First-principles data

c-Ge (Fd-3m) at a substitutional Cd doping level of 6.8×10²⁰ cm⁻³ (atomic fraction 1.56%), neutral dopants in a periodic supercell, undoped r2SCAN lattice parameters, without SOC, CBM taken at L; TASK on r²SCAN geometries (remark: not checked against measurements); number of free holes per dopant 2
reaction Sc(acac)3* → Sc(acac)2* + acac* on Al/Sc-terminated Al3Sc(111) precovered with 2.5 CH3CH(CH2)CH3 per nm², 2.03 nm² cell, acac: acetylacetonate; harmonic transition-state theory on rev-vdW-DF2 (remark: this method missed its lab check on clean surfaces' barriers; the layer rearranges into a higher form than its reference, and a lower one may exist; no saddle, and the path may rise further; may be too fast, as any rise to the separated fragments isn't counted); log10 of the forward rate constant in s⁻¹ (200 °C) -7.1; log10 of the forward rate constant in s⁻¹ (300 °C) -3.5; log10 of the forward rate constant in s⁻¹ (400 °C) -0.9; log10 of the reaction probability per collision from the gas (300 °C, if the layer doesn't block it) -6.5
zinc-blende InP (F-43m), Bi on In's site, net spin 1 μB at charge +1 and 0 μB at charge 0; DFT-r2SCAN (remark: such barriers missed their lab check, and real ones can be far lower); classical capture barrier from the configuration-coordinate curves (electron capture at charge +1) 0.24 eV; Marcus capture barrier (electron capture at charge +1) 0.27 eV; classical capture barrier from the configuration-coordinate curves (hole capture at charge 0) 0.29 eV; Marcus capture barrier (hole capture at charge 0) 0.24 eV
a free-standing (211) film of 5 cation layers cut from antipolar orthorhombic (Pbca) HfO2, indexed on a 10.0 × 5.2 × 5.0 Å cell, with 4 × (O replaced by NH) on each face per 89 Å² cell; r²SCAN+rVV10 (remark: not checked against measurements); surface stress along the cell's 7.25 Å edge (positive if tensile) 3.59 N/m; surface stress perpendicular to the cell's 7.25 Å edge (positive if tensile) 2.93 N/m; magnitude of the shear surface stress along the cell's 7.25 Å edge 0.08 N/m